{"formula": "gaseous AlCl2(iPr-amd)⁻", "case": "doublet, anion of: dichloro(N,N'-diisopropylacetamidinato)aluminium", "xc": "ωB97X-D3(BJ)", "remark": "the ion is at best metastable", "shortest centre–ligand Al–Cl bond distance [Å]": 2.167, "maximum centre-to-ligand Al–Cl distance [Å]": 2.180, "distance from central Al to ligand N [Å]": 1.834, "bond angle ∠(Cl–Al–Cl) [degrees]": 105, "minimum bond angle θ(Cl–Al–N) [degrees]": 118, "maximum Cl-Al-N angle [degrees]": 120}